Computed values

## H-saturated Si(111) (one H per top Si) after 7.8 nm⁻² of exchange, F replacing H, one impact of a neutral 50 eV Ar atom, normal incidence, aimed 0.1 Å from the highest Si atom, on a line passing 0.10 Å from an F 1.6 Å above the top and 0.10 Å from an Si at the top, slab at 0 K, depths below the host's highest atom, negative above it
r2SCAN molecular dynamics results
remark: one trajectory, not a mean
E<sub>kin</sub> of the projectile at 44.5 fs: 1.29 eV
E<sub>kin</sub> of the projectile at 69.6 fs: 1.13 eV
E<sub>kin</sub> of the projectile at 99.3 fs: 0.66 eV
E<sub>kin</sub> of the projectile at 136.9 fs: 0.60 eV
E<sub>kin</sub> of the projectile at 206.4 fs: 0.71 eV
E<sub>kin</sub> of the projectile at 241 fs: 0.74 eV